HSE06 predicts that a Rh interstitial defect in Si (charge +1, spin 1, about Td symmetry, nucleus: Rh with 10 Si at 2.45 to 2.75 Å, part of the defect and with the most spin) has a Voronoi atomic spin population ρ of 0.852 electrons, an integrated s spin density inside the atomic PAW sphere of 0.002 electrons, an integrated p spin density inside the atomic PAW sphere of -0.003 electrons and a d contribution to the site's PAW-sphere spin magnetisation of 0.851 electrons.

rev-vdW-DF2 predicts that a bilayer of WSiGeN4 (N-Ge-N-W-N-Si-N from the bottom) on MoSi2N4 in AbBcBbA BcCaCcB stacking (stacking notation starts at the bottom, capitals mark anions, common in-plane lattice imposed on the layers) (remark: not checked against measurements) has a valence band edge referenced to the upper vacuum level of -4.804 eV and an E_CBM − E_vac (top side) of -3.396 eV.